Computed values

Task: estimate the HISS result for Zr on Hf's site next to a vacancy of O in monoclinic HfO2 [P21/c] (on the O site with 4 Hf neighbours at a mean 2.20 Å, net spin 1 μB at charge +1 and 0 μB at charge 0, in a metastable form at charge +1) (remark: the host also self-traps holes; such values missed their lab check).
Answer: emission linewidth at 0 K for hole capture by the 0 charge state 0.50 eV

Task: estimate the r2SCAN+rVV10 result for a-SiO$_2$ with free OH groups (restructured, HF uptake of 2.8 molecules nm⁻²) (lateral cell area of 1.45 nm²) (remark: a rebuilt layer, which a real surface needn't reach; one patch of a glass that a learned potential made).
Answer: mean net Bader charge before modification, lifted surface O atoms bonded to 1 added H atoms -1.68 e, mean Bader charge on the modified surface, lifted O bonded to 1 added H -1.44 e, average pre-modification O–Si bond distance over the unbroken backbonds of lifted surface O coordinated to 1 added H 1.647 angstrom and avg. O–Si backbond length, post-modification (intact bonds only, raised surface O with 1 added H attached) 1.637 angstrom

Task: estimate the DFT-r2SCAN result for an O atom (bonded to 3 In and 1 Zn; 2.68 Å from the defect) at an O vacancy holding one H (charge -1; as H on metal; the missing O was bonded to 2 In and 2 Zn; nearest metals Zn at 2.0 Å, In at 2.1 Å, In at 2.3 Å, Zn at 2.4 Å and Ga at 2.7 Å) in amorphous multicomponent oxide with In, Ga and Zn cations in a mole ratio of 2:1:2 (remark: not checked against measurements; a learned potential made the glass; it may ionize in a larger cell; metals trap two of the electrons, and in HSE06 such forms are almost never as stable as charge +1; without the cell's charged background, about 0.2 eV higher per unit of positive charge; with the core hole its sign may differ).
Answer: initial-state oxygen 1s core-electron binding energy minus its mean value in the film without defects 0.42 eV and initial-state oxygen 1s core-electron binding energy minus that of the same atom without the defect 0.22 eV

Q: What does r2SCAN+rVV10//rev-vdW-DF2 give for *TiH(NH)F → *Ti(NH)F + *H on the N/Ti-terminated TiN(100) facet (remark: the same calculation in rev-vdW-DF2 missed its lab check)?
A: The E$_{TS}$ − E$_{IS}$, with the adsorbed reactant as initial state is 1.45 eV.

Q: What does r2SCAN+rVV10 give for an unsupported (110) slab of rutile SnO$_2$ (space group P42/mnm) containing 8 cation layers (unpassivated) (remark: not checked against measurements)?
A: The average cation Bader charge in cation layer 1 from the surface (averaged over both surfaces) is 2.52 e, the average cation Bader charge in cation layer 2 from the surface (averaged over both surfaces) is 2.60 e, the average cation Bader charge in cation layer 3 from the surface (averaged over both surfaces) is 2.60 e and the average cation Bader charge in cation layer 4 from the surface (averaged over both surfaces) is 2.61 e.

Q: What does r2SCAN+rVV10//PBE0-D3(BJ) give for the gas-phase reaction Al(CH3)2Cp → Al(CH3) + cyclo[CH(CH3)CHCHCHCH] (remark: not checked against measurements)?
A: The reaction enthalpy at 298 K is 258.6 kJ mol⁻¹.

Q: What does rev-vdW-DF2 give for an adlayer of atomic H on Si-terminated hexagonal MoSi2(10-11) (1.07 nm² cell) (remark: not checked against measurements; the surface itself rearranges)?
A: The ΔE$_f$ per adsorbate at 23.4 nm^-2 vs. H$_2$(g), mean is -0.05 eV.

Q: What does DFT-HSE06 give for ScZn12 [I4/mmm] (r2SCAN structure)?
A: The ballistic-limit conductance per cross-sectional area, current crossing the (001) plane is 0.605 ×10¹⁵ S/m², the ballistic-limit conductance per cross-sectional area, current crossing the (100) plane is 0.387 ×10¹⁵ S/m², the ballistic-limit conductance per cross-sectional area, current crossing the (110) plane is 0.407 ×10¹⁵ S/m², the ballistic-limit conductance per cross-sectional area, current crossing the (101) plane is 0.559 ×10¹⁵ S/m² and the ballistic-limit conductance per cross-sectional area, current crossing the (111) plane is 0.531 ×10¹⁵ S/m².